Calculated properties

r2SCAN run on niobium disilicide (NbSi2) (space group P6_222, no. 180), Ag substituting for Nb finished: QTAIM atomic charge q(Ag) = -0.18 e, Ag site moment, m(Ag) = 0 μ_B, relaxation volume ΔV_rel = 2.6 Å^3, minimum Ag-Si distance = 2.66 angstrom, minimum Ag-Nb distance = 3.24 angstrom
r2SCAN run on Ag at an Pd site in a-Pd80Si20, unweighted average over sites (remark: a learned potential made the glass) finished: electrons lost by Ag according to Bader charge analysis = 0.08 e, V_Bader(Ag) = 15.3 Å^3, m_Ag = 0 μ_B, distance between Ag and the closest atom = 2.61 angstrom
r2SCAN run on zirconium monocarbide (ZrC) (space group Fm-3m, no. 225), added Ag atom, having replaced one C by kick-out, that C pushed off its site finished: QTAIM atomic charge q(Ag) = -0.75 e, Ag site moment, m(Ag) = 0 μ_B, relaxation volume ΔV_rel = 26.9 Å^3, minimum Ag-C distance = 2.55 angstrom, minimum Ag-Zr distance = 2.58 angstrom